Pd2Si/AlN(000-1) stack | DFT (r2SCAN) | interface energy 2.19 J m⁻²
hexagonal C(0001) contact to hexagonal BN(0001) | r2SCAN+rVV10 with HSE06 band edges (remark: this method failed a lab check: a barrier's change between two metals on one substrate) | Schottky barrier Φn 3.48 eV | Schottky barrier Φp 2.03 eV
β-(Al0.625Ga0.375)2O3/β-(Al0.125Ga0.875)2O3 heterojunction on a (−201) β-(Al0.125Ga0.875)2O3 substrate | a dielectric-dependent hybrid + spin-orbit coupling (remark: this method failed a lab check: barrier for holes) | valence band offset ΔEv (positive if lower in the second layer) -0.262 eV
hexagonal Hf2S(10-10)/cubic AlP(111)A stack | r2SCAN+rVV10 | shortest film–substrate distance 2.30 Å | interface dipole -0.36 eV
4H SiC(10-10)/TiO2(110) [P4_2/mnm] stack | r2SCAN+rVV10 | work of separation 1.54 J m⁻² | shortest film–substrate distance 1.47 Å | interface dipole 0.17 eV
SiGe (Ge content 31.25%)/SiGe (Ge content 3.125%) heterojunction on a (001) Si substrate | HSE06 + spin-orbit coupling | conduction band offset ΔEc (positive if lower in the first layer) -0.092 eV | valence band offset ΔEv (positive if lower in the second layer) 0.294 eV | computed band gap Eg of the first layer 0.896 eV | computed band gap Eg of the second layer 1.097 eV
cubic TaC(100)/hexagonal Si3N4(10-10) stack | r2SCAN+rVV10 | shortest film–substrate distance 1.92 Å | interface dipole -1.90 eV
Nb2CS2 contact to GaSe monolayer | r2SCAN+rVV10 with HSE06 band edges (remark: this method failed a lab check: a barrier's change between two contacts, against spectra) | Schottky barrier Φn 2.179 eV | Schottky barrier Φp 0.809 eV